Crystal  Space group  System  Functional  Remark  Result  measured
ordered Sn0.125Ge0.625Si0.25  #160  +0.75% biaxial strain in the (0001) plane  LDA  -  computed band gap 0.0 eV  -
elemental silver  #225  -  PBEsol  -  density 10.77 g/cm³; mean distance to the nearest neighbour 2.865 Å; lattice constant a 4.051 Å; mean distance from the Ag site to its 12 nearest neighbours 2.865 Å  density 10.5 g/cm³ (pure), a = 4.086 Å (fcc, 298 K)
ordered Sn0.1Ge0.9  #44  -  PET-MAD-S 1.6 (machine-learned potential)  without LO-TO splitting  highest zone-center phonon 280 cm⁻¹  -
TiV2  #227  -  LDA  -  volume 14 Å³ per atom  -